Simulation summary

Formula	System	Theory	Remark	Reactant adsorption energy (negative if bound) [eV]	Reaction energy after byproduct desorption, relative to the separated reactants [eV]	ΔE_rxn (separated reactants → separated products, best site found) [eV]	Relative energy of the adsorbed product state before desorption (separated reactants = 0) [eV]	ΔE for desorption of the volatile product [eV]
β-Si3N4(0001) with 6.0 NH2 and 6.0 NH per nm²	reaction N-H* + AlHMe2 → N-AlMe2* + H2 (first ligand exchange), 1.50 nm² cell	HSE06-D3(BJ)//r2SCAN+rVV10	not checked against measurements	-1.71	-1.13	-1.56	-1.22	0.09